{"compound": "polar orthorhombic (Pca21) Hf0.5Zr0.5O2 with La on 12.5% of the cation sites and W on 6.25% of the cation sites", "system": "stress-free, one quasi-random Hf13Zr13La4W2O64 cell, uniform polarization reversal with oxygen crossing the cation planes, through Pbcm", "method": "r²SCAN+rVV10", "remark": "not checked against measurements", "switching barrier [meV per formula unit]": 152.7, "energy of the reversed state relative to the start, with the dopants left in place [meV per formula unit]": -0.4, "spontaneous polarization (half the charge switched along c) [μC/cm²]": 74.3}